We ran PBEsol on zinc blende FeN (space group #216) (+2.4% biaxial strain in (001), no Poisson relaxation) and found that its mean distance to the nearest neighbour is 1.842 Å, its shortest distance from Fe to its first shell of neighbours is 1.842 Å and its longest distance from Fe to its first shell of neighbours is 1.842 Å.

When MgLa2TiO6 (space group P21/c) (+2.25% shear strain between [010] and [100]) is calculated with PBEsol, the mean distance to the nearest neighbour is 2.050 Å, the shortest distance from Mg to its first shell of neighbours is 2.038 Å and the longest distance from Mg to its first shell of neighbours is 2.094 Å.

When a freestanding sheet of Ni1 O1 (at the lattice parameters of SnO) is calculated with PBEsol, the mean distance to the nearest neighbour is 1.906 Å, the height between the outermost atoms is 0.472 Å and the mean distance from the Ni site to its 4 nearest neighbours is 1.906 Å.

When YSc2N3 (space group P-3m1) (+1.6% uniaxial strain along [1-100], other dimensions held) is calculated with PBE, the mean distance to the nearest neighbour is 2.317 Å, the shortest distance from Y to its first shell of neighbours is 2.396 Å and the longest distance from Y to its first shell of neighbours is 2.406 Å.

When W2Mo2S3Te5 (space group Pm) (-3.6% biaxial strain in the (001) plane, other dimensions held) is calculated with rev-vdW-DF2, the mean distance to the nearest neighbour is 2.580 Å, the shortest distance from Te to its first shell of neighbours is 2.686 Å and the longest distance from Te to its first shell of neighbours is 2.726 Å.

We ran PBEsol on chalcopyrite ZnSnP₂ (space group #122) (+2.4% biaxial strain in (100), no Poisson relaxation) and found that its mean distance to the nearest neighbour is 2.442 Å, its shortest distance from Sn to its first shell of neighbours is 2.552 Å and its longest distance from Sn to its first shell of neighbours is 2.553 Å.

When Pb1 S2 V1 (space group #194) (at the lattice parameters of TaPbS₂) is calculated with r2SCAN, the mean distance to the nearest neighbour is 2.565 Å and the mean distance from the V site to its 6 nearest neighbours is 2.403 Å.

We ran PBEsol on Si4 Ta1 Ti1 (space group #38) (at the lattice parameters of ZrTiSi₄) and found that its mean distance to the nearest neighbour is 2.540 Å and its mean distance from the Ta site to its 10 nearest neighbours is 2.747 Å.

When fcc Ir (space group Fm-3m) is calculated with LDA (remark: doubtful), the mean distance to the nearest neighbour is 2.689 Å and the mean distance from the Ir site to its 12 nearest neighbours is 2.689 Å.

When TiTaO4 (space group P-4m2) (on the lattice of YTaO4) is calculated with r2SCAN, the mean distance to the nearest neighbour is 1.991 Å and the mean distance from the Ti site to its 4 nearest neighbours is 2.018 Å.

We ran PBEsol on Fe3 Mn1 (space group #123) (+3% biaxial strain in (100), no Poisson relaxation) and found that its mean distance to the nearest neighbour is 2.452 Å, its shortest distance from Mn to its first shell of neighbours is 2.447 Å and its longest distance from Mn to its first shell of neighbours is 2.447 Å.

We ran rev-vdW-DF2 on Se8 Sn1 W1 Zr2 (space group #156) (at the lattice parameters of SnZr₂WS₈) and found that its mean distance to the nearest neighbour is 2.629 Å and its mean distance from the Se site to its 3 nearest neighbours is 2.630 Å.

When chalcopyrite CuGaSe₂ (+3% biaxial strain in (001), no Poisson relaxation) is calculated with PBE, the mean distance to the nearest neighbour is 2.500 Å, the shortest distance from Ga to its first shell of neighbours is 2.520 Å and the longest distance from Ga to its first shell of neighbours is 2.520 Å.

We ran r2SCAN on Ti3WSi8 (space group Amm2) (on the lattice of Ti3WAl8) and found that its mean distance to the nearest neighbour is 2.573 Å and its mean distance from the Si site to its 12 nearest neighbours is 2.799 Å.

We ran PBEsol on Al1 P3 Sc2 (space group #187) (at the lattice parameters of Sc₂AlAs₃) and found that its mean distance to the nearest neighbour is 2.692 Å and its mean distance from the P site to its 6 nearest neighbours is 2.703 Å.

When Ge1 O6 Si2 (space group #21) (-2.4% biaxial strain in (001), no Poisson relaxation) is calculated with PBEsol, the mean distance to the nearest neighbour is 1.615 Å, the shortest distance from Ge to its first shell of neighbours is 1.716 Å and the longest distance from Ge to its first shell of neighbours is 1.716 Å.

When Cu2 Fe1 Se4 Sn1 (space group #121) (+1.5% biaxial strain in (001), no Poisson relaxation) is calculated with PBEsol, the mean distance to the nearest neighbour is 2.424 Å, the shortest distance from Se to its first shell of neighbours is 2.382 Å and the longest distance from Se to its first shell of neighbours is 2.667 Å.

When TiMo2SnSe8 (space group C2/m) (on the lattice of TiMo2SnS8) is calculated with PBEsol, the mean distance to the nearest neighbour is 2.509 Å and the mean distance from the Se site to its 3 nearest neighbours is 2.538 Å.

When Mg1 O8 Zn7 (space group #8) (+3% uniaxial deformation along [100], cell otherwise fixed) is calculated with PBEsol, the mean distance to the nearest neighbour is 1.990 Å, the shortest distance from Mg to its first shell of neighbours is 1.979 Å and the longest distance from Mg to its first shell of neighbours is 2.005 Å.

We ran PBEsol on a freestanding sheet of Hf1 S2 (uniaxial ε = +2% along the shortest lattice translation) and found that its mean distance to the nearest neighbour is 2.522 Å, its height between the outermost atoms is 2.862 Å, its shortest distance from Hf to its first shell of neighbours is 2.522 Å, its longest distance from Hf to its first shell of neighbours is 2.539 Å and its transverse strain in the plane is -0.379 %.

We ran PBEsol on N2 Ta1 W1 (space group #174) (at the lattice parameters of TaNbN₂) and found that its mean distance to the nearest neighbour is 2.063 Å and its mean distance from the W site to its first shell of neighbours is 2.123 Å.

When S1 Se1 Sn3 Te1 (space group #107) (+2% biaxial strain in (100), no Poisson relaxation) is calculated with PBEsol, the mean distance to the nearest neighbour is 2.839 Å, the shortest distance from Se to its first shell of neighbours is 2.785 Å and the longest distance from Se to its first shell of neighbours is 3.589 Å.

When NiCu4 (space group C2/m) (+3% biaxial strain in the (001) plane, other dimensions held) is calculated with PBE, the mean distance to the nearest neighbour is 2.552 Å, the shortest distance from Ni to its first shell of neighbours is 2.546 Å and the longest distance from Ni to its first shell of neighbours is 2.627 Å.

We ran r2SCAN on a freestanding sheet of Mo2 O8 Zr1 (in-plane ε_xx = ε_yy = +0.5%) and found that its mean distance to the nearest neighbour is 1.784 Å, its height between the outermost atoms is 6.897 Å, its shortest distance from Mo to its first shell of neighbours is 1.683 Å and its longest distance from Mo to its first shell of neighbours is 1.802 Å.

When CdTeMoO6 (space group P-421m) (+2.4% biaxial strain in the (001) plane, other dimensions held) is calculated with rev-vdW-DF2, the mean distance to the nearest neighbour is 1.884 Å, the shortest distance from Mo to its first shell of neighbours is 1.727 Å and the longest distance from Mo to its first shell of neighbours is 1.886 Å.

When Ir3 Mn1 N1 (space group #221) (at the lattice parameters of Ir₃CdN) is calculated with PBE, the mean distance to the nearest neighbour is 2.243 Å and the mean distance from the Mn site to its 12 nearest neighbours is 2.929 Å.

We ran PBEsol on Ga3 Ir4 Zr1 (space group #229) (at the lattice parameters of Ir₄AlGa₃) and found that its mean distance to the nearest neighbour is 2.607 Å and its mean distance from the Zr site to its 8 nearest neighbours is 2.607 Å.

When N2 Nb1 Ti1 (space group #123) (at the lattice parameters of HfTiN₂) is calculated with PBE, the mean distance to the nearest neighbour is 2.166 Å and the mean distance from the Nb site to its 6 nearest neighbours is 2.226 Å.

We ran r2SCAN on fluorite-type Al₂Cu (-3% biaxial strain in (001), no Poisson relaxation) and found that its mean distance to the nearest neighbour is 2.432 Å, its shortest distance from Al to its first shell of neighbours is 2.432 Å and its longest distance from Al to its first shell of neighbours is 2.432 Å.

We ran PBEsol on Sc2GaAlO6 (space group R3) (+1.5% shear strain between [0001] and [1-100]) and found that its mean distance to the nearest neighbour is 1.943 Å, its shortest distance from Ga to its first shell of neighbours is 1.945 Å and its longest distance from Ga to its first shell of neighbours is 2.100 Å.

We ran PBE on Cd2 Ge1 O6 Ti1 (space group #146) (at the lattice parameters of Mg₂TiGeO₆) and found that its mean distance to the nearest neighbour is 1.897 Å and its mean distance from the Cd site to its 6 nearest neighbours is 2.225 Å.

When Mo3 Se4 Te4 Ti1 (space group #6) (+2.4% biaxial strain in (001), no Poisson relaxation) is calculated with rev-vdW-DF2, the mean distance to the nearest neighbour is 2.628 Å, the shortest distance from Ti to its first shell of neighbours is 2.533 Å and the longest distance from Ti to its first shell of neighbours is 2.823 Å.